Calculations on AgCaSF (P4/nmm) with r2SCAN meta-GGA yield an electron effective mass in the ab plane of 0.37 m0 and a me* along c of 0.54 m0.
Calculations on Nb2LiNaO4 (P-3m1) with r2SCAN meta-GGA yield an electron effective mass in the ab plane of 2.3 m0 and a me* along c of 2.4 m0.
With r²SCAN+rVV10, we obtain for C15H13ClN2O2S (P-1) a me* (6° from a*) of 3.3 m0, an effective electron mass at 8° to the c direction of 11 m0 and an electron effective mass m* along a direction tilted 7° from the reciprocal axis b* of 32 m0.
Calculations on PdMn2O6 (P-31m) with r²SCAN+U+rVV10 yield an electron effective mass in the ab plane of 1.2 m0 and a me* along c of 3.5 m0.
Calculations on Mo3Bi2O12 (P21/c) with r2SCAN meta-GGA yield an electron effective mass me* at 2° from a of 1.5 m0, an electron effective mass along b of 3.0 m0 and a conduction-band effective mass at 2° from the normal to the (001) plane of 8.1 m0.
Calculations on SrBaSeF2 (P4mm) with r²SCAN+rVV10 yield an electron effective mass in the ab plane of 0.51 m0 and a me* along c of 0.49 m0.
Calculations on PdRb2Br3F (Amm2) with r²SCAN+rVV10 yield an electron effective mass along b of 0.42 m0, a me* along c of 0.84 m0 and an effective mass of electrons along the crystallographic a axis of 8.2 m0.
Calculations on LiCd2IO6 (R-3) with r2SCAN meta-GGA yield an electron effective mass in the ab plane of 0.34 m0 and a me* along c of 0.33 m0.
With r2SCAN meta-GGA, we obtain for TaRhSr2O6 (I4/m) an electron effective mass in the ab plane of 0.32 m0.
With r²SCAN+U, we obtain for NiTlP3O9 (R3) an electron effective mass in the ab plane of 10 m0 and a me* along c of 12 m0.
Calculations on MoCrO4Cl (C2/m) with r²SCAN+U yield an electron effective mass along b of 4.2 m0, an effective electron mass at 11° to the c direction of 9.7 m0 and a me* (11° from a*) of 16 m0.
With r2SCAN meta-GGA, we obtain for Ba2PbSi2O6(SO4) (Pnma) an electron effective mass along b of 0.67 m0, an effective mass of electrons along the crystallographic a axis of 1.0 m0 and a me* along c of 13 m0.
Calculations on GdTl2NaF6 (I4/m) with r2SCAN meta-GGA yield an electron effective mass in the ab plane of 0.43 m0 and a me* along c of 0.83 m0.
With r2SCAN meta-GGA, we obtain for benitoite-type ZrBaSi3O9 an electron effective mass in the ab plane of 7.9 m0 and a me* along c of 0.83 m0.
With r2SCAN meta-GGA, we obtain for LiTlBi2O6 (R3) an electron effective mass in the ab plane of 0.69 m0 and a me* along c of 0.86 m0.
Calculations on Zn2TeS (P-4m2) with r2SCAN meta-GGA yield an electron effective mass in the ab plane of 0.19 m0 and a me* along c of 0.17 m0.